r2SCAN+rVV10 gives ZrTe5 [Cmcm, orthorhombic] a shortest distance between atoms in adjacent layers of 4.25 angstrom.